Within PBEsol+D3, rhombohedral BaSr₂Cu₃As₃ [R32, rhombohedral] (remark: doubtful: it includes the strain energy of another functional's geometry) is found to have an energy of mixing ΔE_mix (reference states: SrCuAs and BaCuAs, both in space group P6̄m2) of 10.47 meV per atom.